DFT results

crystal, space group, method, remark, mixing energy relative to La2S3 and Al2S3 in the R-3c structure [meV per atom]
LaAlS3, "R-3c, No. 167", rSCAN, doubtful: the cell and its end members may not have kept one structure, 28.30